First-principles data

PET-OMat-S+D3(BJ) (machine-learned potential) gives ordered In₀.₄Al₀.₆As₀.₂Sb₀.₈ in No. 8 a G_VRH of 25.17 GPa, an E_VRH of 64.86 GPa, a VRH Poisson's ratio of 0.288, an empirically predicted hardness HV of 3.801 GPa, a longitudinal sound speed in the polycrystalline material of 4.179 km s⁻¹ and a shear sound speed (polycrystalline) of 2.280 km s⁻¹.

PET-MAD-S 1.6 (machine-learned potential) predicts that ScAuGa in No. 187 has a G_VRH of 43.11 GPa, an E_VRH of 112.6 GPa, a C11 of 181.4 GPa, a C12 of 100.0 GPa, a C13 of 57.55 GPa and a C33 of 118.4 GPa.

GGA-PBEsol predicts that CsCdIrCl₆ in No. 149 has a G_VRH of 6.91 GPa, an E_VRH of 18.42 GPa, a C11 of 35.08 GPa, a C12 of 18.53 GPa and a C13 of 11.49 GPa.

SevenNet-0 (machine-learned potential) predicts that lithium niobate-type MgTiO₃ has a G_VRH of 64.39 GPa, an E_VRH of 169.2 GPa, a C11 of 270.9 GPa, a C12 of 119.3 GPa, a C13 of 88.99 GPa and a C33 of 234.9 GPa.